formula, space group, system, functional, remark, result, lab value
Bi3Te4, -, "iodine incorporated on the tellurium sublattice (I_Te) (6-fold site) in a sheet, 25% I-doped", r2SCAN, doubtful, N(E) within ~0.4 eV of EF 0.550 states/eV per atom, -
tetragonal Ni6CrSb, "P4/mmm, No. 123", "neutral chromium-site vacancy (V_Cr), 32 atoms per supercell", PBEsol, -, N(E) within ~0.4 eV of EF 1.106 states/eV per atom; spin polarization near the Fermi level 26.68 %; net μ_spin per cell 4.724 μ_B; largest local magnetic moment (spin contribution) 1.488 μ_B, -
Ba2Pd4SnSb3, P-4m2, "neutral Sb vacancy (5-fold site), 30-atom cell, from the pure elements", HSE06, doubtful: it includes the strain energy of another functional's geometry, ΔEf 1.90 eV, -
monoclinic Pt4S3Se5, "Pm, No. 6", "isolated sheet, thickness of 2 layers", rVV10, -, computed smallest valence-to-conduction band gap at the same k-point 0.674 eV, -
Cs4CrTe4, I-42m, "(110) surface, 15.9 Å film", r2SCAN, -, largest local magnetic moment (spin contribution) 2.772 μ_B, -
rhombohedral In2Ti5N3, "R-3m, No. 166", "thallium incorporated on the indium sublattice (Tl_In), site fraction 1/8", r2SCAN, -, N(E) within ~0.4 eV of EF 0.514 states/eV per atom, -
orthorhombic Ni2La2GeAs, "Amm2, No. 38", -, r2SCAN, -, cell length a 8.409 angstrom; b-axis lattice constant 4.146 angstrom; lattice parameter c 7.190 angstrom; mass density 7.191 g/cc; mean nearest-neighbour distance 2.658 angstrom; mean bond length at the As site for 3-fold coordination 2.395 angstrom, -
monoclinic MnTiO4, "P2/c, No. 13", "neutral titanium-site vacancy (V_Ti), relative to the pure elements, supercell of 24 atoms", r2SCAN, not the ground state, ΔEf 13.92 eV, -
hexagonal CdO, "P6_3/mmc, No. 194", "(0001)-oriented surface, film thickness 9.5 Å", HSE06, -, computed smallest valence-to-conduction band gap at the same k-point 1.646 eV, "bulk CdO (phase not stated): smallest direct gap = 2.28 eV (100 K, thermoreflectance)"
SiSnBi, Cm, -, r2SCAN, -, volume 26.6 Å^3/atom, -
K2NiF4-type ZrBa2O4, -, "bismuth incorporated on the barium sublattice (Bi_Ba), site fraction 1/10", HSE06, -, computed largest Eg near the Fermi energy 2.135 eV; computed E_LUMO − E_HOMO 1.571 eV; net μ_spin per cell 1 μ_B; largest local magnetic moment (spin contribution) 0.169 μ_B, -
triclinic Ba6PN2, "P-1, No. 2", "neutral barium-site vacancy (V_Ba) (next to 3 N), 36 atoms per supercell", HSE06, -, N(E) within ~0.4 eV of EF 0.330 states/eV per atom, -
ZnAgHf, -, "(100) surface slab, about 8 Å thick, orientation given in the ordered crystal's axes, with palladium in place of the outermost silver", r2SCAN, -, work function φ 4.03 eV, -
trigonal Co2Fe7, "P-3m1, No. 164", "(0001)-oriented surface, film thickness 14.6 Å", HSE06, "doubtful: the cells may be in different spin or electronic states, so their differences needn't come from the stated change", net magnetization 2.66 μB per atom, -
hexagonal Ga6ScY2, "P6/mmm, No. 191", "(10-10)-oriented surface, film thickness 19.0 Å", HSE06, doubtful: it includes the strain energy of another functional's geometry, surface energy σ 1.11 J/m², -
WMn2, P63/mmc, -, HSE12, -, N(E) within ~0.4 eV of EF 0.539 states/eV per atom, -
CaTiO3, R-3, "F substituting for O, 1 in 24", HISS, -, computed E_LUMO − E_HOMO 3.180 eV; net μ_spin per cell 1 μ_B; largest local magnetic moment (spin contribution) 0.749 μ_B, -
monoclinic Al4Ga4As7Sb, "Cm, No. 8", "germanium incorporated on the aluminum sublattice (Ge_Al) (site 4 of 4), site fraction 1/8", r2SCAN, -, cell length a 26.52 angstrom; b-axis lattice constant 4.090 angstrom; lattice parameter c 7.024 angstrom; average distance from the impurity site to the 4 nearest atoms 2.520 angstrom; per-atom volume change ΔV/V0 0.765 %, -
wurtzite CdTe, "P6_3mc, No. 186", "vanadium incorporated on the cadmium sublattice, site fraction 1/18", N12, "doubtful: the moment doesn't fit the electron count, so bands are partly filled on this k-mesh", net μ_spin per cell 2.748 μ_B; largest local magnetic moment (spin contribution) 2.338 μ_B, -
orthorhombic SnZnSiO5, "Amm2, No. 38", "neutral tin-site vacancy (V_Sn), 48 atoms per supercell", r2SCAN, -, largest local magnetic moment (spin contribution) 0.151 μ_B, -
tetragonal ZnSb2, "P4_32_12, No. 96", -, HSE12s, -, computed E_gap 1.34 eV, -
tetragonal V2TiGe2, "P4/mbm, No. 127", -, MS-PBEl, doubtful: it includes the strain energy of another functional's geometry, E_form -0.47 eV per atom, -
RbMgCrBr6, P312, "(11-20) surface, 6.6 Å film", r²SCAN+rVV10, -, valence band maximum below the vacuum level 7.02 eV, -
tetragonal BiAlPt2Zr2, "I-42d, No. 122", -, HSE06, -, computed E_gap 1.29 eV, -
trigonal PbLiRbCl6, "P312, No. 149", -, PET-MAD-S 1.6 (machine-learned potential), -, Hill-averaged shear modulus GH 7.02 GPa; aggregate Young's modulus Y (VRH) 18.00 GPa; elastic stiffness coefficient c11 27.60 GPa; elastic stiffness coefficient c12 10.21 GPa; elastic stiffness coefficient c13 8.53 GPa; elastic stiffness coefficient c33 17.44 GPa, -
Zr2TaRh, P4/mmm, -, PET-OMAD-S (machine-learned potential), without LO-TO splitting, top zone-centre optical mode 205 cm⁻¹, -
monoclinic SnSi3C, "Cm, No. 8", -, PBEsol, -, E_form 0.33 eV per atom, -
orthorhombic Ag6Au2Sb, "Immm, No. 71", "(010)-oriented surface, film thickness 17.4 Å", r2SCAN, -, N(E) within ~0.2 eV of EF 0.303 states/eV per atom, -
hexagonal close-packed Ru, -, "substitutional tantalum (Ta_Ru), site fraction 1/36", BEEF-vdW, -, N(E) within ~0.4 eV of EF 0.848 states/eV per atom, -
cubic Ni4TiMg, "F-43m, No. 216", "neutral magnesium-site vacancy (V_Mg), 24 atoms per supercell", PBEsol, -, N(E) within ~0.4 eV of EF 0.875 states/eV per atom, -
tetragonal Ga3Ti2, "P4/m, No. 83", -, HSE06, -, computed E_gap 0.00 eV, -
hexagonal NbHfN2, "P-6m2, No. 187", "carbon incorporated on the nitrogen sublattice (C_N) (next to 3 Hf and 3 Nb), site fraction 1/24", PET-MAD-S 1.6 (machine-learned potential), -, energy of substitution 1.47 eV, -